First-principles data

PBE+D3(BJ) predicts that Sn2Ge5Si (Pm) (+1.5% uniaxial strain along [100]) has an energy difference ΔE with respect to the unstrained lattice of 1.558 meV/atom and a uniaxial stress (+ tensile, − compressive) of 1.264 GPa.

DFT-PBE gives NbMo3Se8 (P-6m2) (remark: doubtful: it includes the strain energy of another functional's geometry) a formation energy per atom of -0.71 eV/atom.